{"compound": "AlIn3P4", "space_group": "P-43m", "system": "+2% uniaxial strain along [110], other dimensions held", "method": "optB88-vdW", "mean electron mass [electron masses]": 0.09}
{"compound": "Cd₆Se₃TeS₂", "space_group": "P2", "method": "r2SCAN meta-GGA", "mean electron mass [electron masses]": 0.09}
{"compound": "NbTaLi₂O₆", "space_group": "R-3", "method": "optB88-vdW", "mean electron mass [electron masses]": 0.60}
{"compound": "Pb₂ScKO₆", "space_group": "Amm2", "system": "on the lattice of KScTi2O6", "method": "r2SCAN meta-GGA", "mean electron mass [electron masses]": 0.25}
{"compound": "beta-TaNO", "space_group": "P2₁/c", "system": "-1.5% biaxial strain in the (001) plane", "method": "DFT (PBE)", "mean electron mass [electron masses]": 0.74}
{"compound": "TiHfSr₂O₆", "space_group": "I4/m", "method": "LAK", "remark": "doubtful", "mean electron mass [electron masses]": 0.86}
{"compound": "Al₄PAs₂Sb", "space_group": "P3m1", "method": "revPBE+SOC", "mean electron mass [electron masses]": 0.19}
{"compound": "W₂Se₃Te", "system": "two-dimensional structure", "method": "DFT (PBE)", "mean electron mass [electron masses]": 0.40}
{"compound": "Al₂LuYO₆", "space_group": "P-3m1", "system": "+1.6% biaxial strain in the (10-10) plane, other dimensions held", "method": "mBJ", "mean electron mass [electron masses]": 0.45}
{"compound": "Sr₂CsAsCl₂", "space_group": "P-6m2", "method": "WC", "mean electron mass [electron masses]": 0.24}
{"compound": "Ag₅LaBa₂S₆", "space_group": "C2/m", "system": "+2.4% biaxial strain in the (001) plane, other dimensions held", "method": "DFT (PBEsol)", "mean electron mass [electron masses]": 0.56}
{"compound": "Zn₅MgO₆", "space_group": "P-4m2", "method": "DFT (PBE)", "mean electron mass [electron masses]": 0.17}
{"compound": "In2BN3", "space_group": "P3m1", "method": "DFT (PBEsol)", "remark": "doubtful: the gap is so narrow that the bands may be inverted", "mean electron mass [electron masses]": 0.06}
{"compound": "AgNa₃H₄O₄", "space_group": "Cm", "system": "-2.25% uniaxial strain along [010], other dimensions held", "method": "DFT (PBEsol)", "mean electron mass [electron masses]": 0.41}
{"compound": "ScLuSi₂O₇", "space_group": "C2", "method": "AM05", "mean electron mass [electron masses]": 2.15}
{"compound": "MoWO6", "space_group": "Amm2", "method": "r2SCAN meta-GGA", "mean electron mass [electron masses]": 0.44}
{"compound": "cubic NaTaO3", "space_group": "Pm-3m", "system": "+1.5% shear strain between [110] and [001]", "method": "DFT-LDA", "mean electron mass [electron masses]": 0.38}
{"compound": "Ta₂O₅", "space_group": "Cm", "method": "DFT (PBE)", "mean electron mass [electron masses]": 2.28}
{"compound": "SbSeI", "space_group": "Pnma", "method": "PBEsol+D3(BJ)", "mean electron mass [electron masses]": 0.24}
{"compound": "B1 LiCl", "system": "at 3 GPa", "method": "DFT-LDA", "mean electron mass [electron masses]": 0.40}
{"compound": "InCu₂ScO₄", "space_group": "P-3m1", "method": "mBJ", "mean electron mass [electron masses]": 0.61}
{"compound": "CaF2", "space_group": "Pnma", "method": "DFT (PBEsol)", "mean electron mass [electron masses]": 0.54}
{"compound": "Cd3S2Se", "space_group": "Cm", "method": "DFT (PBEsol)", "mean electron mass [electron masses]": 0.09}
{"compound": "HgSrPCl", "space_group": "Pmm2", "method": "r2SCAN+D3(BJ)-ATM", "mean electron mass [electron masses]": 0.30}
{"compound": "CSiO₄", "space_group": "P-3m1", "method": "r2SCAN meta-GGA", "remark": "doubtful", "mean electron mass [electron masses]": 0.43}
{"compound": "Ti₂ZrPb₃O₉", "space_group": "Cm", "system": "+1% biaxial strain in the (001) plane", "method": "WC", "remark": "doubtful", "mean electron mass [electron masses]": 0.87}
{"compound": "CuInW2O8", "space_group": "P2", "system": "-1% uniaxial strain along [001]", "method": "r2SCAN meta-GGA", "remark": "doubtful", "mean electron mass [electron masses]": 1.98}
{"compound": "CuRbH₂O₂", "space_group": "C2", "method": "r2SCAN meta-GGA", "mean electron mass [electron masses]": 0.78}
{"compound": "GaInSc₂O₆", "space_group": "Cm", "system": "-1.5% uniaxial strain along [010]", "method": "r2SCAN meta-GGA", "mean electron mass [electron masses]": 0.48}
{"compound": "Al₃SbAs₂", "space_group": "P3m1", "system": "-3% biaxial strain in the (0001) plane", "method": "DFT (PBE)", "mean electron mass [electron masses]": 0.32}
{"compound": "AlN", "system": "+1.6% uniaxial strain along [0001], other dimensions held", "method": "DFT (PBE)", "mean electron mass [electron masses]": 0.28}
{"compound": "ilmenite SnCdO₃", "space_group": "R-3", "method": "optB88-vdW", "mean electron mass [electron masses]": 0.18}